| compound | system | method | remark | result |
|---|---|---|---|---|
| additional O atom in a-WN | mean over cells, without zero-point energy | PBEsol on rescaled r2SCAN geometries | not checked against measurements; the glass itself settled at a site, which makes this unsure; a learned potential made the glass | solution energy at the most stable site (per atom, from triplet O2 gas) -2.47 eV |
| additional C atom in a-Ru50Ta50 | in one cell, at the most stable site, with nearby atoms Ru 2.10, Ta 2.14, Ta 2.15, Ru 2.17, Ta 2.17, Ta 2.21 Å away, without zero-point energy | RPBE on rescaled r2SCAN geometries | not checked against measurements; a learned potential made the glass | solution energy at the most stable site (per atom, from diamond) -0.90 eV |
| additional N atom in a-TaN | in one cell, at the most stable site, with nearby atoms Ta 2.07, Ta 2.08, Ta 2.10, Ta 2.16, Ta 2.23 Å away, without zero-point energy | RPBE on rescaled r2SCAN geometries | not checked against measurements; a learned potential made the glass | solution energy at the most stable site (per atom, from N2 gas) -1.38 eV |
| an extra O atom in amorphous Ta4N | in one cell, at the most stable site, with nearby atoms Ta 2.10, Ta 2.11, Ta 2.15, Ta 2.25, Ta 2.60 Å away, without zero-point energy | r²SCAN | not checked against measurements; a learned potential made the glass | solution energy at the most stable site (per atom, from triplet O2 gas) -4.34 eV |
| additional O atom in a-Ru70Ta30 | in one cell, at the most stable site, with nearby atoms Ta 2.06, Ta 2.07, Ta 2.13, Ru 2.14, Ru 2.23 Å away, without zero-point energy | r²SCAN | not checked against measurements; a learned potential made the glass | solution energy at the most stable site (per atom, from triplet O2 gas) -2.43 eV |
| additional H atom in a-TiSi | in one cell, at the most stable site, with nearby atoms Ti 1.86, Ti 1.89, Ti 1.92, Ti 1.93 Å away, without zero-point energy | RPBE on rescaled r2SCAN geometries | not checked against measurements; a learned potential made the glass | solution energy at the most stable site (per atom, from H2 gas) -0.32 eV |
| an extra C atom in amorphous WSi2 | mean over cells, without zero-point energy | RPBE on rescaled r2SCAN geometries | not checked against measurements; a cell of the glass isn't fully settled; a learned potential made the glass | solution energy at the most stable site (per atom, from diamond) 0.34 eV |
| additional C atom in a-Ta36Si14N50 | in one cell, at the most stable site, with nearby atoms Si 1.78, Si 1.81, Ta 2.12, Ta 2.12 Å away, without zero-point energy | r²SCAN | not checked against measurements; a learned potential made the glass | solution energy at the most stable site (per atom, from diamond) 0.11 eV |